## MnIr2 in Pnma
PBE results
volume: 13.7 Å³ per atom

## monoclinic H6 Mg3 Os1 in Cm
r2SCAN results
net magnetic moment: 0.00 μB per atom